We ran rev-vdW-DF2 on Sc(acac)3 adsorbed on Al/Sc-terminated Al3Sc(111) precovered with 3.4 C2H5 per nm² (2.03 nm² cell, acac: acetylacetonate) (remark: this method missed its lab check on clean surfaces; the layer rearranges into a higher form than its reference, and a lower one may exist) and found that its adsorption energy E_ads (negative = bound) is -1.43 eV and its ΔE_ads relative to the clean surface (positive = weaker adsorption) is 1.48 eV.
When the aqueous oxidation of the In-P bond of In(OH)2(H2O)-PH2 (a cluster model of InP) by H2O2 (1 further explicit water, etchant at 1 mol/L, multistep oxidation) is calculated with ωB97M-V/SMD//B3LYP-D4 (remark: this method missed its lab check; the change with temperature is unreliable; probably too high, as this functional overestimates saddles with a long O-O bond; the metal has fewer neighbors than in many solids, so may react far more easily than its film; the metal may hold too few waters; ωB97M-V's barriers on metals are below measured ones), the effective activation Gibbs energy at 80 °C (maximum rise above the lowest preceding minimum, reactants included) is 129.5 kJ mol⁻¹ and the decadic logarithm of the Eyring–Polanyi rate per bond in s⁻¹ at 80 °C with etchant at 1 mol dm⁻³ is -6.3.
When the complex formed by substitutional Na on the Mg site and a H interstitial (Na(Mg)–H(i)) in B1 MgO (charge 0, atom: Mg with 6 O at 1.98 to 2.29 Å and 1 H at 2.00 Å, 2.0 Å from the defect) is calculated with r2SCAN ΔSCF (remark: such values missed their lab check, which had only other elements; the frozen core may make Mg's shifts 10 to 20% too large), the Mg 2p binding energy shift with respect to the pristine bulk is 0.30 eV, the initial-state term of ΔE_B(Mg 2p) (defective minus perfect crystal) is 0.33 eV and the final-state contribution to the Mg 2p core-level shift relative to the perfect crystal is -0.03 eV.
When oxygen-vacancy–sulfur complex near the interface of an amorphous HfO2 film on amorphous SiO2 (1.2 Å into the a-HfO2 from interface 1) is calculated with TASK (remark: one site in one model; a metastable level in HSE06; includes a wider rearrangement of the stack; the same calculation in HSE06 missed its lab check), the thermodynamic charge-state transition energy (+3/+2) measured from the valence band top of amorphous HfO2 is 0.48 eV.
We ran PBEsol ΔSCF on r2SCAN geometries on the complex formed by substitutional Mg on the Hf site and substitutional Ti on the Hf site (MgHf–TiHf) in monoclinic HfO2 (charge -2, atom: O with 1 Ti at 1.80 Å, 1 Mg at 2.09 Å and 1 Hf at 2.14 Å, 1.8 Å from the defect) (remark: such values missed their lab check) and found that its O 1s XPS chemical shift vs. the equivalent site in the defect-free crystal is -0.51 eV and its O 1s binding energy minus its site-averaged value in the defect-free lattice is -0.75 eV.
When the reaction Si* + F* + Zn(C2H5)2(g) → Si(C2H5)* + ZnF(C2H5)(g) at a top Si atom (originally bonded to 3 N and 1 F) on β-Si3N4(0001) (θ_F = 6.0 nm⁻², θ_NH = 6.0 nm⁻²) (surface area of 1.50 nm² per cell) is calculated with ωB97M-V//r2SCAN+rVV10 (remark: not checked against measurements), the ΔE of ligand uptake is 0.38 eV.
We ran r²SCAN on Ca diffusion via vacancies in Al3Ni2 (space group #164) (Al-site species + V_Al pair, chemical-potential range cut off by elemental precipitation or spontaneous vacancies, stability against other compounds not imposed) (remark: this method missed its lab check; diffusion in real samples may be far faster) and found that its Ni-rich activation energy for diffusion via equilibrium vacancies is 2.72 eV and its Al-rich activation energy for diffusion via equilibrium vacancies is 3.79 eV.
We ran r2SCAN+rVV10 on initially clean Ag(111) after adsorption of 10.4 Br atoms per nm² (surface area of 0.86 nm² per cell) (remark: a rebuilt layer, which a real surface needn't reach) and found that its avg. Bader charge of added Br (bonded to 4 Ag, ≥1 of them > 0.6 Å above it) is -0.42 e and its ⟨d(Br–Ag)⟩ for added Br with 4-fold Ag coordination and at least one bonded Ag more than 0.6 Å above it is 2.791 angstrom.
We ran HSE on substitutional Be on the Mg site (BeMg) in normal spinel Al2MgO4 (remark: a charge may not be stable; the host's gap may be too narrow) and found that its (+/0) level relative to the valence band maximum is 0.37 eV and its (+/0) level's depth below the conduction band minimum is 6.81 eV.
We ran DD-r2SCAN on Bi on In's site in zinc-blende InP (space group F-43m) (net spin 0 μB at charge +2 and 1 μB at charge +1) and found that its configuration-coordinate difference ΔQ between the q = +2 and q = +1 equilibrium geometries is 1.58 amu^½ Å and its largest shift in atomic position between the relaxed +2 and +1 charge states is 0.08 angstrom.
When CH2 adsorbed on Si-terminated PtSi(011) (axes b < a < c) with 15.8 Si per nm² adsorbed beforehand (in-plane cell area 1.58 nm²) is calculated with rev-vdW-DF2 (remark: the search may have missed a lower arrangement of the layer), the q_Bader(ads) is -1.26 e, the ΔΦ (after minus before adsorption) is -0.11 eV and the upper end of the adsorbate's harmonic vibrational spectrum is 3009 cm-1.
We ran HSE on a near-interface indium vacancy in the Al2O3/As-terminated In0.5Ga0.5As(001) stack (In0.5Ga0.5As side of interface 2, 2.3 Å in, lower (001) face of In0.5Ga0.5As with As termination against Al2O3, 4 As first neighbours) (remark: one site in one model; shallow levels aren't counted; the defect moves or rebonds away from this site) and found that its thermodynamically stable charge state for all Fermi levels in the In0.5Ga0.5As gap is 1 e.
We ran r²SCAN on an O atom (bonded to 4 In; 3.86 Å from the defect) at interstitial H (charge -1; as H on metal; nearest metals In at 1.7 Å, In at 1.8 Å, In at 2.7 Å, Zn at 3.4 Å and Zn at 3.6 Å) in amorphous In-Zn-O with In:Zn = 5:1 (remark: not checked against measurements; a learned potential made the glass; usually not the lowest form at this charge; without the cell's charged background, about 0.2 eV higher per unit of positive charge; with the core hole its sign may differ) and found that its initial-state contribution to the O 1s binding energy shift from the average over O atoms in the defect-free film is -0.18 eV and its initial-state chemical shift of the O 1s XPS binding energy from the same atom's defect-free value is -0.31 eV.
When a free-standing rutile (P42/mnm) TiO2(001) slab with 10 cation layers (2×2 supercell, 8 HF adsorbed on each surface per 84 Å² cell) is calculated with r2SCAN+rVV10 (remark: the same calculation in HSE06 missed its lab check; sensitive to the arrangement of H; the k-mesh can miss a band edge), the ionization energy from the bulk VBM at the surface with the higher vacuum level is 7.68 eV and the bulk-referenced ionization potential on the side with the lower vacuum level is 7.66 eV.
When the aqueous equilibrium [WO3(OH)]⁻ + C6H6O ⇌ [WO2(C6H5O)(OH)2]⁻ (ligand, in any protonation state: phenolate) is calculated with ωB97M-V/SMD//B3LYP-D4 with 12 explicit outer waters plus a DLPNO-CCSD(T) correction found without them (remark: not checked against measurements, and ωB97M-V/SMD's mean absolute error on binding constants is 2.5 log units), the logarithm of the equilibrium constant (log_10 K) at 25 °C is -2.2.
We ran PBE0-D3(BJ)//ωB97X-D3(BJ) on the homogeneous gas reaction Sn(CH3)4 + H → Sn(CH2)(CH3)3 + H2 (abstraction by H) and found that its enthalpy of reaction at 298 K is 1.2 kJ mol⁻¹.
When a single Cu adatom on Al(111) with Ga in a quarter of its top layer is calculated with transition-state theory on RPBE with r2SCAN+rVV10's prefactor (remark: not checked against measurements; the adatom is metastable, as it's lower once it enters or rearranges the surface; the added element's arrangement is assumed; the prefactor is assumed, and may be tenfold off), the rate constant k_ex(25 °C) per path for exchange with a surface atom is 3e+09 s⁻¹, the rate constant k_ex(100 °C) per path for exchange with a surface atom is 1.2e+10 s⁻¹, the rate constant k_ex(250 °C) per path for exchange with a surface atom is 5.6e+10 s⁻¹ and the rate constant k_ex(400 °C) per path for exchange with a surface atom is 1.3e+11 s⁻¹.
When Si3H8(ads) → SiH3SiH2(ads) + SiH3(ads) on Si-terminated MoSi2(112) (tetragonal phase) precovered with 5.6×10¹⁴ I atoms/cm² (in-plane cell area 1.24 nm²) is calculated with RPBE//rev-vdW-DF2 (remark: the surface itself rearranges; the barrier may be far too high, as the path may not begin at the reactant's lowest pose; the layer rearranges into a higher form than its reference, and a lower one may exist; the search may have missed a lower arrangement of the layer; only an estimate, as no saddle converged; the reactant is unbound in this method, so this means little), the activation barrier relative to the adsorbed reactant is 3.85 eV.
We ran r²SCAN on N_As at the As core of the 30° Shockley partial dislocation in BAs (space group #216) (Burgers vector 1/6⟨112⟩, line along ⟨110⟩, glide plane (111), core structure: glide set, with its core atoms paired along the line, one defect per 13.5 Å of line) (remark: this method missed its lab check in Si; includes the potential of a charged line, which depends on the cell) and found that its binding energy to the dislocation (positive = attractive) at a Fermi level 0.11 eV above the VBM is 1.04 eV and its binding energy to the dislocation (positive = attractive) at a Fermi level 0.7 eV above the VBM is 2.22 eV.
We ran r²SCAN on interstitial C in TiB2 (space group P6/mmm) (most stable site, C next to 2 B, host B displaced off the lattice sites) and found that its ħω_min of the three C normal modes (frozen host) is 62 meV, its intermediate ħω of the three localized C modes in a rigid host lattice is 66 meV and its highest vibrational mode energy ħω of C (host atoms fixed) is 188 meV.
We ran optB86b-vdW on α-In2Se3-prototype In2S3 bilayer (top layer fourfold side up, bottom layer fourfold side down) sliding from AbBcA BaCcB to AbBcA CbAaC (stacking order: bottom → top, anions: uppercase) (remark: not checked against measurements; a layer's own planes slip at some shifts, so it may keep its form only by symmetry; this method probably binds layers somewhat too strongly) and found that its interlayer adhesion energy is 19.88 meV Å⁻².
When a C atom (bonded to 3 H and N; C-N 1.45 Å) of intact adsorbed Zr(NMe2)4 on hydroxylated monoclinic ZrO2 (-111) facet with 4.5 μ-OH groups per nm² (adsorbed at an areal density of 0.75/nm²) is calculated with PBEsol ΔSCF on r2SCAN+rVV10 geometries (remark: its lab check passed, but had no case like this; a bond of the surface opens), the C 1s BE (vs. E_vac of the adsorbate-free surface, one-point calibration to experiment) is 290.54 eV.
When a shorted capacitor of tetragonal (P4mm) PbTiO3 (001) between Ru(0001) electrodes (11 cation planes thick, ending in TiO2, hcp Ru strained to fit the film, abrupt single-domain model) is calculated with PBEsol with a finer k-mesh on r2SCAN+rVV10 geometries (remark: the same calculation in HSE06 missed its lab check; a band edge is near the Fermi level in r2SCAN+rVV10, so carriers may spill into the film; electrons in the film probably pin an interface's barrier), the electron SBH at the interface on the tail side of the polarization vector is 0.15 eV, the electron Schottky barrier height with polarization pointing toward the interface is 0.03 eV, the hole injection barrier at the electrode from which the polarization points away is 1.54 eV and the p-type SBH (polarization into the interface) is 1.66 eV.
We ran LAK on r2SCAN geometries on an O atom (bonded to 3 In and 1 Zn; 3.22 Å from the defect) at interstitial H (charge -1; as a hydroxyl; nearest metals In at 2.5 Å, In at 2.6 Å, In at 2.6 Å, Ga at 2.7 Å and Zn at 3.0 Å) in a-In–Ga–Zn–O with cation ratio In:Ga:Zn = 5:1:3 (remark: such values missed their lab check; a learned potential made the glass; it may ionize in a larger cell; metals trap two of the electrons, and in HSE06 such forms are almost never as stable as charge +1) and found that its ¹⁷O QCC (C_Q) is 1.81 MHz.